Task: estimate the PBEsol result for tetragonal MgPd5Cu2 in I4/mmm, tetragonal.
Answer: calculated band gap 0.00 eV

Q: What does HSE06 give for monoclinic MgBeSnPbAs4 in C2, monoclinic?
A: The calculated band gap is 0.66 eV.

Q: What does rVV10 give for monoclinic Mg2ZrHfN4 in P2/m, monoclinic?
A: The calculated band gap is 1.17 eV.

Q: What does HSE06 give for monoclinic TiSb3P in Pm, monoclinic (uniaxial strain ∥ [010]: +3%)?
A: The calculated band gap is 0.00 eV.